| Compound | Symmetry | Functional | Electron DOS mass mde [mₑ] | Conduction-band effective DOS at room temperature [per cm³] | Energy separation to the next conduction band of the same spin [eV] | Hole effective mass mp* [mₑ] | Hole DOS effective mass [mₑ] | Effective density of states in the valence band at room temperature [per cm³] |
|---|---|---|---|---|---|---|---|---|
| Tl2GaCrCl6 | P-1, #2 | r2SCAN+U+rVV10 | 6.6 | 4.2e+20 | 0.00 | 0.43 | 0.63 | 1.2e+19 |